Relaxed structures from a DFT study of Sb on Bi's site in free-standing monolayer BiOCl

They can include metastable forms and reference structures, such as a clean host or a free molecule. Learned potentials proposed many of the starting structures, and made any amorphous part.

A slab (Bi49Cl50O50Sb, charge +1, net moment 1 μB), relaxed in rev-vdW-DF2:
150
Lattice="19.3842 0 0 0 19.3842 0 0 0 21" pbc="T T F"
Cl 0 -0.001 7.8
Cl 3.859 -0.001 7.839
Cl 15.525 -0.001 7.839
Cl 0 3.86 7.839
Cl 3.859 3.86 7.84
Cl 15.525 3.86 7.84
Cl 0 15.524 7.839
Cl 3.859 15.523 7.84
Cl 15.525 15.523 7.84
Cl 7.756 0 7.86
Cl 11.628 0 7.86
Cl 7.753 3.877 7.869
Cl 11.632 3.877 7.869
Cl 0 7.757 7.86
Cl 3.876 7.753 7.869
Cl 7.75 7.751 7.879
Cl 11.634 7.75 7.879
Cl 15.508 7.753 7.869
Cl 0 11.628 7.86
Cl 3.876 11.631 7.869
Cl 7.75 11.633 7.879
Cl 11.634 11.633 7.879
Cl 15.508 11.63 7.869
Cl 7.753 15.507 7.869
Cl 11.631 15.506 7.869
Bi 5.831 1.932 9.242
Bi 13.554 1.932 9.242
Bi 1.97 1.97 9.163
Bi 17.414 1.971 9.163
Bi 1.933 5.83 9.242
Bi 17.452 5.83 9.242
Bi 1.932 13.555 9.242
Bi 17.452 13.555 9.242
Bi 1.97 17.415 9.163
Bi 17.414 17.415 9.163
Bi 5.83 17.452 9.242
Bi 13.554 17.452 9.242
Bi 9.692 1.939 9.25
Bi 5.816 5.815 9.253
Bi 9.692 5.813 9.254
Bi 13.569 5.815 9.253
Bi 1.94 9.693 9.251
Bi 5.813 9.692 9.254
Bi 9.692 9.692 9.26
Bi 13.571 9.692 9.254
Bi 17.445 9.693 9.251
Bi 5.815 13.569 9.253
Bi 9.692 13.571 9.254
Bi 13.569 13.569 9.253
Bi 9.692 17.445 9.25
O 1.862 0 10.484
O 5.817 0 10.527
O 9.692 0 10.534
O 13.568 0 10.527
O 17.522 0 10.484
O 0 1.861 10.482
O 3.856 1.917 10.49
O 7.752 1.937 10.531
O 11.632 1.937 10.531
O 15.528 1.917 10.491
O 1.916 3.856 10.49
O 5.802 3.864 10.527
O 9.692 3.876 10.54
O 13.582 3.864 10.528
O 17.468 3.856 10.49
O 0 5.817 10.527
O 3.863 5.803 10.527
O 7.747 5.809 10.536
O 11.638 5.809 10.536
O 15.521 5.802 10.528
O 5.808 7.747 10.536
O 13.576 7.747 10.536
O 1.937 7.752 10.531
O 9.692 7.75 10.543
O 17.447 7.752 10.531
O 0 9.692 10.534
O 3.876 9.692 10.54
O 7.75 9.692 10.543
O 11.634 9.692 10.543
O 15.508 9.692 10.54
O 1.937 11.632 10.531
O 5.808 11.638 10.536
O 9.692 11.634 10.542
O 13.576 11.638 10.536
O 17.447 11.632 10.531
O 0 13.568 10.528
O 3.863 13.582 10.528
O 7.747 13.575 10.536
O 11.638 13.575 10.536
O 15.521 13.582 10.527
O 1.916 15.529 10.491
O 5.802 15.52 10.528
O 9.692 15.508 10.54
O 13.582 15.52 10.527
O 17.468 15.529 10.49
O 7.752 17.446 10.531
O 11.632 17.446 10.531
O 0 17.524 10.483
O 3.856 17.467 10.49
O 15.528 17.467 10.49
Sb 0 0.001 11.469
Bi 3.866 0 11.802
Bi 7.754 0 11.814
Bi 11.63 0 11.814
Bi 15.518 0 11.802
Bi 0 3.867 11.802
Bi 3.862 3.862 11.79
Bi 7.751 3.876 11.816
Bi 11.633 3.876 11.816
Bi 15.522 3.862 11.79
Bi 0 7.754 11.814
Bi 3.877 7.751 11.815
Bi 7.753 7.752 11.82
Bi 11.632 7.753 11.82
Bi 15.507 7.752 11.816
Bi 0 11.631 11.814
Bi 3.877 11.633 11.816
Bi 7.753 11.632 11.82
Bi 11.632 11.632 11.82
Bi 15.508 11.634 11.816
Bi 0 15.519 11.803
Bi 3.862 15.523 11.79
Bi 7.751 15.508 11.816
Bi 11.633 15.508 11.816
Bi 15.522 15.523 11.79
Cl 1.872 1.873 13.134
Cl 17.514 1.872 13.135
Cl 1.872 17.511 13.135
Cl 17.51 17.509 13.134
Cl 5.765 1.914 13.183
Cl 9.692 1.938 13.197
Cl 13.619 1.914 13.183
Cl 1.913 5.765 13.183
Cl 5.787 5.788 13.19
Cl 9.692 5.806 13.197
Cl 13.597 5.788 13.19
Cl 17.471 5.765 13.183
Cl 1.938 9.692 13.198
Cl 5.805 9.692 13.197
Cl 9.692 9.692 13.2
Cl 13.579 9.692 13.197
Cl 17.446 9.692 13.198
Cl 1.913 13.618 13.183
Cl 5.788 13.595 13.19
Cl 9.692 13.578 13.197
Cl 13.596 13.595 13.19
Cl 17.471 13.618 13.183
Cl 9.692 17.446 13.197
Cl 5.765 17.47 13.183
Cl 13.619 17.469 13.183

A slab (Bi49Cl50O50Sb), relaxed in rev-vdW-DF2:
150
Lattice="19.3842 0 0 0 19.3842 0 0 0 21" pbc="T T F"
Cl 0.001 -0.001 7.81
Cl 3.854 0 7.834
Cl 7.755 0.002 7.834
Cl 11.631 0.001 7.835
Cl 15.532 0 7.836
Cl 0 3.854 7.835
Cl 3.864 3.868 7.83
Cl 7.754 3.876 7.834
Cl 11.631 3.875 7.834
Cl 15.519 3.866 7.831
Cl -0.001 7.754 7.836
Cl 3.871 7.755 7.835
Cl 7.752 7.753 7.837
Cl 11.634 7.753 7.837
Cl 15.512 7.754 7.836
Cl -0.001 11.629 7.837
Cl 3.872 11.629 7.835
Cl 7.752 11.631 7.837
Cl 11.634 11.63 7.838
Cl 15.511 11.629 7.836
Cl 0.001 15.528 7.836
Cl 3.866 15.517 7.83
Cl 7.755 15.51 7.835
Cl 11.631 15.51 7.835
Cl 15.519 15.518 7.831
Bi 5.819 1.935 9.239
Bi 9.693 1.938 9.232
Bi 13.565 1.935 9.239
Bi 1.948 1.952 9.204
Bi 17.434 1.951 9.205
Bi 1.935 5.821 9.239
Bi 5.81 5.81 9.234
Bi 9.693 5.814 9.229
Bi 13.576 5.811 9.235
Bi 17.45 5.821 9.24
Bi 1.937 9.693 9.233
Bi 5.814 9.692 9.23
Bi 9.693 9.692 9.229
Bi 13.571 9.693 9.229
Bi 17.446 9.693 9.233
Bi 1.934 13.565 9.24
Bi 5.809 13.574 9.235
Bi 9.693 13.571 9.23
Bi 13.576 13.574 9.235
Bi 17.45 13.565 9.24
Bi 1.949 17.434 9.203
Bi 5.818 17.449 9.239
Bi 9.692 17.448 9.232
Bi 13.566 17.45 9.239
Bi 17.434 17.435 9.204
O 1.884 0 10.51
O 5.812 0.001 10.521
O 9.692 0.001 10.514
O 13.573 0.001 10.522
O 17.501 0 10.51
O 0.001 1.883 10.51
O 3.865 1.927 10.501
O 7.754 1.937 10.513
O 11.63 1.936 10.513
O 15.519 1.927 10.502
O 1.925 3.866 10.502
O 5.815 3.87 10.507
O 9.692 3.878 10.512
O 13.569 3.869 10.508
O 17.459 3.865 10.502
O -0.001 5.812 10.523
O 3.868 5.816 10.508
O 7.751 5.814 10.51
O 11.634 5.814 10.51
O 15.516 5.816 10.508
O 1.935 7.755 10.514
O 5.813 7.751 10.511
O 9.692 7.753 10.51
O 13.572 7.751 10.511
O 17.449 7.755 10.515
O 0 9.693 10.517
O 3.876 9.692 10.513
O 7.752 9.692 10.51
O 11.632 9.692 10.51
O 15.508 9.692 10.513
O 1.935 11.63 10.515
O 5.813 11.632 10.511
O 9.692 11.631 10.511
O 13.572 11.633 10.511
O 17.449 11.63 10.515
O 0 13.573 10.523
O 3.869 13.569 10.508
O 7.751 13.57 10.51
O 11.633 13.57 10.511
O 15.515 13.569 10.509
O 1.926 15.519 10.502
O 5.816 15.515 10.508
O 9.692 15.507 10.512
O 13.569 15.516 10.508
O 17.459 15.519 10.503
O 7.754 17.449 10.513
O 11.63 17.449 10.514
O 0 17.501 10.51
O 3.866 17.458 10.502
O 15.519 17.459 10.502
Sb 0 -0.001 11.603
Bi 3.852 0 11.805
Bi 7.752 0 11.796
Bi 11.632 0 11.796
Bi 15.53 0.002 11.806
Bi 0 3.856 11.806
Bi 3.86 3.86 11.802
Bi 7.751 3.878 11.79
Bi 11.635 3.879 11.79
Bi 15.525 3.861 11.803
Bi 0 7.755 11.798
Bi 3.879 7.751 11.791
Bi 7.754 7.753 11.791
Bi 11.631 7.754 11.791
Bi 15.506 7.751 11.791
Bi 0 11.631 11.798
Bi 3.878 11.633 11.791
Bi 7.754 11.631 11.791
Bi 11.631 11.631 11.791
Bi 15.506 11.634 11.791
Bi -0.001 15.529 11.806
Bi 3.859 15.524 11.802
Bi 7.751 15.506 11.79
Bi 11.634 15.506 11.79
Bi 15.524 15.525 11.802
Cl 5.801 1.935 13.183
Cl 9.693 1.941 13.189
Cl 13.585 1.934 13.183
Cl 2.001 1.999 13.183
Cl 17.384 1.999 13.182
Cl 1.931 5.8 13.183
Cl 5.813 5.815 13.185
Cl 9.693 5.817 13.185
Cl 13.571 5.814 13.185
Cl 17.451 5.8 13.183
Cl 1.938 9.692 13.19
Cl 5.815 9.692 13.186
Cl 9.693 9.692 13.185
Cl 13.57 9.692 13.185
Cl 17.445 9.692 13.19
Cl 1.931 13.584 13.184
Cl 5.814 13.571 13.185
Cl 9.693 13.567 13.185
Cl 13.571 13.571 13.185
Cl 17.452 13.585 13.183
Cl 2.001 17.387 13.184
Cl 9.693 17.445 13.189
Cl 17.385 17.388 13.182
Cl 5.801 17.453 13.183
Cl 13.585 17.452 13.182

A slab (Bi49Cl50O50Sb, charge -2), relaxed in r2SCAN+rVV10:
150
Lattice="19.2536 0 0 0 19.2536 0 0 0 21" pbc="T T F"
Cl 18.667 18.582 7.337
Cl 4.03 0.073 8.123
Cl 0.027 3.741 8.215
Cl 15.382 3.825 8.209
Cl 3.959 3.961 8.238
Cl 15.389 7.687 8.23
Cl 19.227 7.69 8.232
Cl 3.874 11.5 8.222
Cl 7.736 11.513 8.244
Cl 11.555 11.532 8.249
Cl 15.364 11.517 8.221
Cl 19.204 11.505 8.221
Cl 19.114 15.244 8.196
Cl 3.948 15.304 8.223
Cl 7.757 15.371 8.241
Cl 11.526 15.392 8.247
Cl 15.327 15.386 8.194
Cl 15.281 19.25 8.218
Cl 7.769 0.024 8.261
Cl 11.515 0.011 8.253
Cl 7.748 3.894 8.264
Cl 11.539 3.864 8.251
Cl 3.866 7.714 8.254
Cl 7.73 7.72 8.256
Cl 11.563 7.695 8.252
Bi 1.515 18.001 8.98
Bi 1.845 1.716 9.457
Bi 17.192 17.295 9.537
Bi 17.236 1.946 9.603
Bi 17.328 5.786 9.648
Bi 1.921 9.634 9.646
Bi 17.329 9.628 9.634
Bi 5.762 13.494 9.624
Bi 17.325 13.472 9.606
Bi 1.946 13.566 9.598
Bi 9.595 1.931 9.69
Bi 13.421 1.916 9.66
Bi 5.776 1.953 9.718
Bi 1.955 5.728 9.687
Bi 5.772 5.775 9.675
Bi 9.615 5.783 9.687
Bi 13.467 5.769 9.667
Bi 5.772 9.628 9.665
Bi 9.624 9.628 9.675
Bi 13.474 9.626 9.659
Bi 9.613 13.474 9.673
Bi 13.462 13.479 9.668
Bi 5.731 17.335 9.686
Bi 9.582 17.327 9.681
Bi 13.409 17.328 9.669
O 19.242 17.551 10.642
O 17.3 0.005 10.843
O 19.239 1.796 10.812
O 17.311 15.424 10.841
O 5.825 0.014 10.929
O 9.615 0.003 10.944
O 13.437 0.007 10.922
O 11.531 1.933 10.949
O 15.381 1.924 10.873
O 13.461 3.849 10.92
O 17.326 3.798 10.858
O 5.81 3.888 10.946
O 3.867 5.797 10.921
O 11.56 5.785 10.939
O 15.419 5.766 10.902
O 19.211 5.763 10.914
O 1.913 7.685 10.919
O 13.486 7.688 10.924
O 17.316 7.695 10.896
O 3.83 9.63 10.917
O 7.709 9.626 10.929
O 11.568 9.621 10.938
O 15.394 9.621 10.917
O 19.247 9.618 10.896
O 5.771 11.533 10.928
O 9.637 11.537 10.941
O 13.477 11.547 10.923
O 17.315 11.534 10.897
O 1.907 11.568 10.885
O 3.862 13.458 10.856
O 7.71 13.452 10.929
O 11.547 13.464 10.939
O 15.387 13.474 10.905
O 19.215 13.478 10.873
O 1.917 15.33 10.889
O 5.802 15.378 10.886
O 9.622 15.387 10.934
O 13.443 15.396 10.914
O 11.525 17.328 10.949
O 15.34 17.329 10.898
O 3.946 1.913 10.984
O 7.716 1.952 10.975
O 9.63 3.875 10.951
O 1.916 3.952 11.017
O 7.718 5.808 10.957
O 5.775 7.726 10.953
O 9.64 7.713 10.952
O 7.698 17.318 10.952
O 3.954 17.376 10.955
O 1.954 0.053 11.058
Sb 19.252 19.237 11.906
Bi 0.068 15.425 12.043
Bi 0.005 11.57 12.143
Bi 3.836 11.59 12.141
Bi 3.765 15.503 12.097
Bi 11.536 -0.001 12.206
Bi 0.041 3.831 12.166
Bi 3.807 3.786 12.201
Bi 15.418 3.826 12.176
Bi 7.69 3.872 12.228
Bi 11.549 3.858 12.202
Bi 0.004 7.697 12.169
Bi 3.846 7.701 12.185
Bi 7.695 7.715 12.21
Bi 11.556 7.705 12.201
Bi 15.408 7.698 12.172
Bi 11.549 11.547 12.198
Bi 7.682 11.558 12.193
Bi 15.41 11.557 12.164
Bi 7.661 15.389 12.193
Bi 11.538 15.392 12.197
Bi 15.424 15.408 12.17
Bi 3.832 19.232 12.206
Bi 7.679 19.248 12.219
Bi 15.423 19.235 12.173
Cl 17.227 1.949 13.549
Cl 17.341 13.525 13.539
Cl 17.219 17.296 13.521
Cl 9.653 1.944 13.629
Cl 13.492 1.93 13.586
Cl 1.967 2.06 13.633
Cl 17.327 5.735 13.568
Cl 1.848 5.809 13.634
Cl 5.794 5.829 13.623
Cl 9.657 5.804 13.634
Cl 13.505 5.769 13.602
Cl 1.888 9.635 13.578
Cl 5.757 9.639 13.605
Cl 9.651 9.628 13.624
Cl 13.501 9.618 13.605
Cl 17.32 9.617 13.584
Cl 5.784 13.444 13.582
Cl 1.809 13.504 13.574
Cl 9.638 13.455 13.616
Cl 13.484 13.475 13.603
Cl 1.969 17.228 13.572
Cl 5.857 17.299 13.647
Cl 9.639 17.314 13.617
Cl 13.477 17.33 13.592
Cl 5.863 1.97 13.663

A slab (Bi49Cl50O50Sb, charge -2), relaxed in rev-vdW-DF2:
150
Lattice="19.3842 0 0 0 19.3842 0 0 0 21" pbc="T T F"
Cl 0.005 7.748 7.549
Cl 15.502 7.748 7.547
Cl 0.02 11.602 7.508
Cl 3.91 11.601 7.516
Cl 7.758 11.6 7.523
Cl 11.602 11.605 7.515
Cl 15.486 11.604 7.504
Cl 0.027 15.404 7.455
Cl 15.471 15.418 7.469
Cl 3.93 15.494 7.538
Cl 7.761 15.529 7.543
Cl 11.587 15.504 7.539
Cl 0.036 0.035 7.578
Cl 7.758 0.038 7.593
Cl 3.911 0.085 7.55
Cl 11.595 0.067 7.554
Cl 15.5 0.057 7.587
Cl 3.847 3.857 7.612
Cl 7.756 3.873 7.593
Cl 11.649 3.866 7.603
Cl 15.559 3.875 7.614
Cl 19.336 3.869 7.632
Cl 3.883 7.72 7.557
Cl 7.755 7.713 7.556
Cl 11.624 7.718 7.555
Bi 17.448 9.711 8.941
Bi 1.964 13.583 8.934
Bi 13.55 13.584 8.93
Bi 17.449 13.565 8.918
Bi 17.459 17.374 8.926
Bi 5.798 1.929 9.036
Bi 9.705 1.931 9.029
Bi 17.427 2.022 9.02
Bi 1.93 5.795 9.035
Bi 5.807 5.791 9.012
Bi 9.691 5.797 9.005
Bi 13.575 5.804 9.027
Bi 17.451 5.857 9.022
Bi 1.953 9.692 8.952
Bi 5.823 9.68 8.961
Bi 9.686 9.681 8.96
Bi 13.556 9.694 8.95
Bi 5.824 13.58 8.951
Bi 9.686 13.579 8.951
Bi 1.889 17.493 9.011
Bi 5.801 17.46 9.004
Bi 9.707 17.461 8.994
Bi 13.626 17.495 9.019
Bi 1.93 1.89 9.099
Bi 13.582 1.906 9.086
O 13.484 -0.001 10.23
O 0.011 9.719 10.209
O 3.894 9.689 10.234
O 7.756 9.671 10.239
O 11.616 9.688 10.234
O 15.496 9.719 10.207
O 1.966 11.629 10.218
O 5.835 11.616 10.222
O 9.68 11.617 10.22
O 13.54 11.628 10.215
O 17.448 11.638 10.215
O 3.909 13.548 10.219
O 15.485 13.549 10.182
O 0.023 13.558 10.188
O 7.758 13.56 10.24
O 11.605 13.557 10.222
O 17.441 15.441 10.221
O 1.985 15.474 10.239
O 5.842 15.504 10.232
O 9.677 15.507 10.234
O 13.533 15.484 10.23
O 15.537 17.345 10.196
O 19.366 17.302 10.155
O 17.473 19.269 10.152
O 2.039 19.369 10.22
O 5.795 0.004 10.299
O 9.711 0.004 10.293
O 7.756 1.939 10.304
O 3.87 1.969 10.321
O 11.636 1.969 10.319
O 1.908 3.884 10.338
O 5.815 3.883 10.31
O 9.698 3.886 10.308
O 13.587 3.891 10.328
O 17.448 3.946 10.328
O 3.866 5.811 10.29
O 7.753 5.811 10.277
O 11.637 5.811 10.288
O 15.512 5.875 10.288
O 19.38 5.878 10.297
O 5.814 7.743 10.26
O 9.695 7.744 10.259
O 1.958 7.773 10.256
O 13.549 7.771 10.252
O 17.446 7.815 10.255
O 3.893 17.42 10.285
O 11.624 17.428 10.276
O 7.755 17.464 10.267
O 15.602 1.961 10.406
O 19.251 1.93 10.472
Bi 0.001 7.816 11.538
Bi 3.878 7.769 11.536
Bi 7.753 7.751 11.539
Bi 11.628 7.772 11.537
Bi 15.507 7.813 11.535
Bi 3.887 11.639 11.501
Bi 7.756 11.63 11.509
Bi 11.624 11.639 11.501
Bi 0.009 11.664 11.488
Bi 15.501 11.662 11.486
Bi 0.021 15.528 11.475
Bi 3.874 15.501 11.542
Bi 7.755 15.506 11.524
Bi 11.635 15.501 11.53
Bi 15.499 15.515 11.481
Bi 3.855 3.869 11.599
Bi 7.748 3.869 11.582
Bi 11.636 3.885 11.579
Bi 15.535 3.947 11.648
Bi 3.786 19.342 11.569
Bi 7.749 19.379 11.564
Bi 11.696 19.352 11.556
Sb 18.881 0.224 11.723
Bi 19.357 3.948 11.673
Bi 15.863 0.139 11.783
Cl 1.959 9.725 12.945
Cl 13.549 9.722 12.944
Cl 17.444 9.759 12.929
Cl 1.976 13.516 12.93
Cl 5.851 13.531 12.946
Cl 9.673 13.539 12.944
Cl 13.533 13.52 12.93
Cl 17.441 13.503 12.912
Cl 13.647 1.949 13
Cl 1.946 2.023 12.999
Cl 5.835 1.967 12.994
Cl 9.685 1.96 12.995
Cl 5.83 5.847 12.987
Cl 9.69 5.843 12.984
Cl 1.937 5.894 13.005
Cl 13.572 5.887 13
Cl 17.444 6.081 12.965
Cl 5.829 9.691 12.95
Cl 9.687 9.69 12.951
Cl 17.404 17.238 12.991
Cl 2.054 17.298 12.954
Cl 13.499 17.337 12.957
Cl 5.85 17.407 12.967
Cl 9.674 17.412 12.963
Cl 17.448 2.81 13.545
